Simulation summary

According to DFT-HSE06, a (100) slab of orthorhombic CdMg2Se5Zn2 (space group Imm2) (8.2 Å thick film) has a theoretical lowest direct band-gap energy E_dir of 3.038 eV.

According to mBEEF, a (100) slab of monoclinic In2O5Sr2 (space group C2/m) (14.4 Å thick film) has a theoretical lowest direct band-gap energy E_dir of 2.320 eV.

According to DFT-HSE06, a (110) slab of monoclinic O4SnZr (space group C2/c) (9.2 Å thick film) has a theoretical lowest direct band-gap energy E_dir of 4.402 eV.

According to DFT-r2SCAN, a (11-20) slab of trigonal CN2O2Y2 (space group P-3m1) (9.2 Å thick film) has a theoretical lowest direct band-gap energy E_dir of 3.531 eV.

According to DFT-HSE06, a (100) slab of orthorhombic ordered AgCl0.5Br0.5 (space group Fmm2) (16.8 Å thick film) has a theoretical lowest direct band-gap energy E_dir of 2.901 eV.

At the DFT-HSE06 level, the (010) surface of SrYCuSe3 (space group P21/m) (8.1 Å film) shows a theoretical lowest direct band-gap energy E_dir of 2.652 eV.

At the rev-vdW-DF2 level, a sheet of monoclinic Ge2I6Sr (space group C2/m) (2L) shows a theoretical lowest direct band-gap energy E_dir of 2.436 eV.

According to optPBE-vdW, monoclinic Pb5SSe2Te2 (space group C2/m) has a theoretical lowest direct band-gap energy E_dir of 0.568 eV.

According to DFT-r2SCAN, CsAuTe (space group Pmma) has a theoretical lowest direct band-gap energy E_dir of 1.468 eV.

According to GW (G0W0 from r2SCAN), hexagonal KSbZn (space group P-6m2) has a theoretical lowest direct band-gap energy E_dir of 1.431 eV.

According to HISS+SOC, a (110) slab of tetragonal ordered LaAs0.5Sb0.5 (space group P4/mmm) (9.4 Å thick film) (remark: doubtful: the gap is so narrow that the bands may be crossed or inverted) has a theoretical lowest direct band-gap energy E_dir of 0.059 eV.

According to DFT-HSE06, the (11-20) surface of LiLuSTe (space group P3m1) (10.2 Å film) has a theoretical lowest direct band-gap energy E_dir of 2.831 eV.

At the DFT-HSE06 level, rhombohedral ordered Ba0.5Sr0.5Te (space group R3m) shows a theoretical lowest direct band-gap energy E_dir of 2.968 eV and a directionally averaged hole effective mass (harmonic mean) of 0.378 m₀.

According to r2SCAN+D3(BJ)-ATM+SOC, a (001) slab of lisiguangite (BiCuPtS3) (12.5 Å thick film) has a theoretical lowest direct band-gap energy E_dir of 0.748 eV.

According to vdW-DF3-opt2, the (100) surface of Ba2ZnAsSb (space group P21/m) (14.9 Å film) has a theoretical lowest direct band-gap energy E_dir of 0.430 eV.

At the GAM level, Ge3S2I2 (space group C2/m) shows a theoretical lowest direct band-gap energy E_dir of 1.200 eV.